Simulation summary

1. CdZn4Se4Te (#44): Stillinger-Weber (force field) lowest zone-center optical phonon frequency (negative if imaginary) 50.07 cm⁻¹